orthorhombic Se<sub>5</sub>Ta [Cmcm], (0 2 1)-oriented surface, Se termination above Se and Se | r2SCAN+rVV10 | surface energy: 0.15 J/m²
KNbO3 [Amm2], (100) surface, ending in half a plane of KO over NbO2, from the bulk band edges | r2SCAN | ionization potential: 4.93 eV
monoclinic AlCa<sub>3</sub>N<sub>3</sub> [P2<sub>1</sub>/c], (0 1 0)-oriented surface, 2 Ca termination above Ca | r2SCAN | outer atoms move out from slab middle (Ca): -0.15 Å
MoS2 [P63/mmc], As migration by the interstitial mechanism, bulk 2H, charge +1, unpaired electrons: 2 | HSE06 (remark: r2SCAN's barrier changed by -0.21 eV from the smaller supercell to the larger, so it may not be converged in the cell's size; If the spin changes on the way, to 0 unpaired electrons, the barrier in r2SCAN could be as low as 0.26 eV; If the spin changes on the way, to 0 unpaired electrons, the barrier in HSE06 could be as low as 0.18 eV) | migration barrier (within the (0 0 1) plane): 0.29 eV